Crystal  System  Method  Remark  Smallest bond length between Si of the adsorbate and Ni of the surface [Å]  Smallest bond length between H of the adsorbate and Ni of the surface [Å]  Longest Si–H bond in the adsorbed species [Å]  Longest silicon-silicon bond length in the adsorbate [Å]
SiH3SiH2SiH2 on Ni/Si-terminated NiSi(111) at an initial Ni adatom coverage of 7.8 × 10¹⁴ cm⁻²  1.16 nm² cell  rev-vdW-DF2  an adsorbate has partly split; an adsorbed state may be short-lived  2.24  1.59  1.72  2.74